orthorhombic PbSi2C2Sn (Imm2, no. 44) / DFT (PBEsol) (remark: doubtful: it includes the strain energy of another functional's geometry) / ΔEf: 0.2 eV atom⁻¹
tetragonal MoAs2 (I4/mmm, no. 139) / rev-vdW-DF2 / ΔEf: 0.1 eV atom⁻¹
tetragonal BaSn2PAs (P4mm, no. 99) / DFT (PBEsol) / ΔEf: -0.3 eV atom⁻¹
AlB2-type NbB2 (P6/mmm) / PET-OMat-S (machine-learned potential) / ΔEf: -0.7 eV atom⁻¹ [experiment: formation enthalpy -251 kJ/mol (298 K)]
monoclinic Ti2WNiSi4 (Pm, no. 6) / DFT (PBEsol) / ΔEf: -0.5 eV atom⁻¹
hexagonal LaTeCl (P63mc, no. 186) / PBE+D3(BJ) / ΔEf: -1.9 eV atom⁻¹
tetragonal WMoNbO9 (P4mm, no. 99) / DFT (PBE) (remark: doubtful: it includes the strain energy of another functional's geometry) / ΔEf: -2.0 eV atom⁻¹
ZrNbO4 (R-3m) / DFT (LDA) (remark: doubtful: it includes the strain energy of another functional's geometry) / ΔEf: -3.3 eV atom⁻¹
hexagonal WTaCo6 (P-6m2, no. 187) / DFT (PBEsol) (remark: doubtful) / ΔEf: -0.2 eV atom⁻¹
trigonal HfZrTiSe6 (P3m1, no. 156) / r²SCAN+rVV10 (remark: doubtful: it includes the strain energy of another functional's geometry) / ΔEf: -1.1 eV atom⁻¹
orthorhombic RbMnTiF7 (Cmcm, no. 63) / PBE+U / ΔEf: -3.4 eV atom⁻¹
hexagonal AuCu3In2 (P-6m2, no. 187) / DFT (PBEsol) / ΔEf: 0.1 eV atom⁻¹
rhombohedral Rb2BiPb3 (R-3m, no. 166) / DFT (PBEsol) / ΔEf: -0.2 eV atom⁻¹
cubic LiBaLuTeO6 (F-43m, no. 216) / DFT (r2SCAN) (remark: doubtful) / ΔEf: -2.3 eV atom⁻¹
tetragonal AuInAs2 (P4/mmm, no. 123) / SevenNet-l3i5 (machine-learned potential) / ΔEf: 0.2 eV atom⁻¹
monoclinic CsCuH4SO5 (Cm, no. 8) / DFT (PBE) / ΔEf: -1.1 eV atom⁻¹